Computed values

r2SCAN ΔSCF on r2SCAN+rVV10 geometries run on hydroxylated (-111) surface of monoclinic ZrO₂ with 4.5 bridging OH groups per nm², Zr atom (in C4H12N2Zr; bonded to 2 N, and to 4 O of the surface) of the adsorbed product of the step O-H* + O-Zr(NMe2)3* → (O)2Zr(NMe2)2* + HNMe2 (earlier: Zr(NMe2)4 binds at O-H and loses NMe2 as HNMe2), coverage 0.75 per nm² (remark: not checked against measurements; the product may have lower forms; less sure for a transition metal in a compound) finished: ΔE_B(Zr 3d5/2) vs. Zr bonded to 4 N in the free Zr(NMe2)4 molecule = -0.06 eV, initial-state part of the Zr 3d5/2 shift (relative to Zr bonded to 4 N in gaseous Zr(NMe2)4) = 0.76 eV, final-state (screening) part of the Zr 3d5/2 shift (relative to Zr bonded to 4 N in gaseous Zr(NMe2)4) = -0.82 eV